Ba$_{2}$PtAu$_{6}$Bi [C2/m] by r²SCAN => real permittivity ε′ at 633 nm -5.3, imaginary dielectric function ε$_{2}$(633 nm) 17
TiTa [P4/nmm] by r²SCAN => real permittivity ε′ at 633 nm -4.8, imaginary dielectric function ε$_{2}$(633 nm) 10
SrLaPd$_{2}$As$_{2}$ [P-3m1] by r²SCAN => real permittivity ε′ at 633 nm 4.1, imaginary dielectric function ε$_{2}$(633 nm) 8.9
YRhIn$_{4}$ [Cmcm] by r²SCAN => real permittivity ε′ at 633 nm -2.5, imaginary dielectric function ε$_{2}$(633 nm) 24
Mg5Zn3 [I4/mmm] by r²SCAN => real permittivity ε′ at 633 nm -35, imaginary dielectric function ε$_{2}$(633 nm) 17
Sc2BiTe [Pbcm] by r²SCAN+rVV10 => real permittivity ε′ at 633 nm 8.4, imaginary dielectric function ε$_{2}$(633 nm) 10
Cu$_{2}$Ge [I4/mmm] by r²SCAN => real permittivity ε′ at 633 nm -10, imaginary dielectric function ε$_{2}$(633 nm) 15
ZrPdZn$_{2}$ [Pmmn] by r²SCAN => real permittivity ε′ at 633 nm 4.9, imaginary dielectric function ε$_{2}$(633 nm) 22
LaIrSi [P21/c] by r²SCAN => real permittivity ε′ at 633 nm 8.6, imaginary dielectric function ε$_{2}$(633 nm) 18
ScHf$_{3}$Ga$_{12}$ [P4mm] by r²SCAN => real permittivity ε′ at 633 nm 5.7, imaginary dielectric function ε$_{2}$(633 nm) 40
Sr3Pt4Ga2 [C2/m] by r²SCAN => real permittivity ε′ at 633 nm -0.28, imaginary dielectric function ε$_{2}$(633 nm) 15
Hf$_{3}$Rh [P4/mmm] by r²SCAN => real permittivity ε′ at 633 nm -1.1, imaginary dielectric function ε$_{2}$(633 nm) 23